Formula; Space group; System; Method; Remark; E(α = 1 μm⁻¹) with SOC [eV]
Li5Pb2Cl13; P-1; gap: HSE06, wavelength: 589, thickness: 500; r2SCAN with spin-orbit coupling, by independent particles and with the shift to HSE06's gap, where absorption reaches 1 per μm; -; 2.45
InGa3N4; P63mc; gap: G0W0, wavelength: 589, thickness: 500; r2SCAN with spin-orbit coupling, by independent particles and with the shift to G0W0's gap, where absorption reaches 1 per μm; -; 2.49
KZnSb; P-6m2; gap: HSE06, wavelength: 589, thickness: 500; PBE with spin-orbit coupling, by independent particles and with the shift to HSE06's gap, where absorption reaches 1 per μm; by direct transitions alone, 0.19 eV above the indirect gap; 1.24
ThTeF2; Pmmn; gap: HSE06, wavelength: 589, thickness: 500; PBE with spin-orbit coupling, by independent particles and with the shift to HSE06's gap, where absorption reaches 1 per μm; by direct transitions alone, 0.09 eV above the indirect gap; 1.94